Simulation summary

| Formula | Symmetry | Functional | Calculated least direct gap [eV] |
|---|---|---|---|
| H3 K1 Zn1 | R3m | DFT-r2SCAN | 3.87 |
| Sc3Se8 | R-3 | DFT-r2SCAN | 0.60 |